Calculated properties

PBE predicts that C-site Sb in SnCSi6 (R3m) (1 out of 4) has a substitution energy of -1.66 eV.
PBE gives the 2-manganese tetraphosphide(010) surface (P-1) (film 10.8 angstroms in thickness) (remark: doubtful) a mean distance to the nearest neighbour of 2.204 Å, a distance between the film's outermost nuclei of 9.092 Å and a shortest distance between two atoms of 2.131 Å.
LDA gives Zn3S2Se (Imm2) (remark: doubtful: it includes the strain energy of another functional's geometry) a formation energy of -0.81 eV/atom.
rev-vdW-DF2 predicts that neutral antisite Mo on the Te sublattice (site 2 of 4) in MoSTe (P3m1) (pure-element reservoirs, 36-atom supercell) has a formation energy of 3.50 eV.
PET-MAD-S 1.6+D3(BJ) (machine-learned potential) gives ordered Sn0.5Ge0.5S2 (P2/m) a formation energy of -0.46 eV/atom.
r2SCAN gives stishovite (silica) (P42/mnm) an electron effective mass of 0.44 m_e. When SiO2 (amorphous) is measured, the electron mass is 0.5 m_e (film, tunnelling effective mass, thermally grown thin oxide, Fowler-Nordheim tunnelling).
PBE predicts that S-site Sb in a sheet of hafnium disulfide (Sb doping level: 12.5%) (remark: doubtful) has a net spin moment of the cell of 0.119 μB and a largest spin moment on one atom of 0.030 μB.
TPSS predicts that In2Ga2AlP5 (Imm2) has an electron effective mass of 0.17 m_e.